DFT results

Task: estimate the r²SCAN+rVV10 result for SrSb2Te4 (space group Cmcm).
Answer: electron effective mass m_e* along the a direction 0.11 m₀, electron effective mass along the b axis 0.20 m₀ and electron mass parallel to the c-axis 0.32 m₀